DFT results

| crystal | case | functional | remark | result |
|---|---|---|---|---|
| pristine Si(001)(2×1) | reaction AlCl3(g) → AlCl2* + Cl* (dissociative adsorption; the two halves go to the two atoms of one dimer) at whichever two nearby dimer atoms give the lowest path (bare Si and bare Si), 2.36 nm² cell | transition-state theory on rev-vdW-DF2//r²SCAN+rVV10 | r2SCAN+rVV10 missed its lab check on barriers; the saddle may be that of another motion | base-10 log of the elementary-step rate constant, in s⁻¹, from the adsorbed initial state at 400 °C 10.5; base-10 log of the elementary-step rate constant, in s⁻¹, from the adsorbed initial state at 600 °C 10.9; base-10 log of the elementary-step rate constant, in s⁻¹, from the adsorbed initial state at 800 °C 11.2; base-10 log of the elementary-step rate constant, in s⁻¹, from the adsorbed initial state at 1000 °C 11.4 |
| hydroxylated β-Ga2O3(010) with 5.8 terminal and 5.8 bridging OH/nm² | reaction O-H* + GaMe2(OiPr) → O-GaMe(OiPr)* + CH4 (first ligand exchange), 1.37 nm² cell | transition-state theory on ωB97M-V//r²SCAN+rVV10 | r2SCAN+rVV10 missed its lab check on barriers; a higher saddle may lie on the way; other bonds change too | log10[k(100 °C)/s⁻¹], starting from the adsorbed state -5.3; log10[k(200 °C)/s⁻¹], starting from the adsorbed state -1.6; log10[k(300 °C)/s⁻¹], starting from the adsorbed state 0.9; log10[k(400 °C)/s⁻¹], starting from the adsorbed state 2.6 |
| otherwise uncovered (110) surface of InSb | reaction CH3* + H* → CH4(g) (recombinative desorption) at two top atoms that face each other across a trough (In-CH3 and Sb-H), 1.80 nm² cell | transition-state theory on rev-vdW-DF2//r²SCAN+rVV10 | r2SCAN+rVV10 missed its lab check on barriers | log10 of k in 1/s for the activated step at a temperature of 300 °C 5.4; log10 of k in 1/s for the activated step at a temperature of 400 °C 6.4; log10 of k in 1/s for the activated step at a temperature of 500 °C 7.1 |
| α-cristobalite SiO2(101) surface with a single-silanol density of 4.9 nm⁻² | reaction O-Mn(C5H5)* + H2O + H2O → O-Mn(OH)* + CpH + H2O (co-reactant's ligand exchange; following O-H* + MnCp2 → O-Mn(C5H5)* + CpH; the grafted Mn is bonded to one O and one OH of the surface), 1.63 nm² cell | transition-state theory on HSE06-D3(BJ)//r²SCAN+rVV10 | r2SCAN+rVV10 missed its lab check on barriers; a higher saddle may lie on the way; a second program differs on some of this step's energies; the products lie above the transition state; the reference surface isn't in its lowest form; the reference surface relaxed to a lower form | log10[k(100 °C)/s⁻¹], starting from the adsorbed state -3.7; log10[k(200 °C)/s⁻¹], starting from the adsorbed state -0.3; log10[k(300 °C)/s⁻¹], starting from the adsorbed state 2.0; log10[k(400 °C)/s⁻¹], starting from the adsorbed state 3.5 |
| NH2/NH-terminated β-Si3N4(0001) (6.0 NH2 nm⁻², 6.0 NH nm⁻²) | reaction N-H* + Sb(NMe2)3 → N-Sb(NMe2)2* + HNMe2 (first ligand exchange), 1.50 nm² cell | transition-state theory on ωB97M-V//r²SCAN+rVV10 | r2SCAN+rVV10 missed its lab check on barriers | log10[k(100 °C)/s⁻¹], starting from the adsorbed state -1.3; log10[k(200 °C)/s⁻¹], starting from the adsorbed state 1.6; log10[k(300 °C)/s⁻¹], starting from the adsorbed state 3.4; log10[k(400 °C)/s⁻¹], starting from the adsorbed state 4.7 |
| clean Si0.5Ge0.5(001)-(2×1) strained to Si (−2.0%) | reaction PH3(g) → PH2* + H* (dissociative adsorption; PH2 goes to the Si atom and H to the Ge atom) at the two atoms of one dimer (bare Si and bare Ge), 2.36 nm² cell | transition-state theory on r²SCAN+rVV10 | this method missed its lab check on barriers; one random arrangement of the alloy | log10[k(1000 °C)/s⁻¹], starting from the adsorbed state 9.3 |
| RuO2 (110) surface, no adsorbates | etch step *OH + *OH → *O + H2O(g) (H2O forming from OH and a neighbouring OH; once the site has reacted with 2 HBr), 1.18 nm² cell | transition-state theory on r²SCAN+rVV10 | not checked against measurements; r2SCAN+rVV10's magnetism here may be an artefact; the initial surface may have a lower form; the products lie above the transition state | log10 of the rate constant of the barrier-crossing step at 25 °C, with k in s⁻¹ -23.0; log10 of the rate constant of the barrier-crossing step at 250 °C, with k in s⁻¹ -7.1; log10 of the rate constant of the barrier-crossing step at 600 °C, with k in s⁻¹ 1.3 |
| otherwise clean GaN(10-10) | reaction H* + H* → H2(g) (recombinative desorption) at two bonded surface atoms (B-H and N-H), 1.32 nm² cell | transition-state theory on r²SCAN+rVV10 | this method missed its lab check on barriers | log10 of k in 1/s for the activated step at a temperature of 700 °C 3.6; log10 of k in 1/s for the activated step at a temperature of 900 °C 5.3; log10 of k in 1/s for the activated step at a temperature of 1100 °C 6.5 |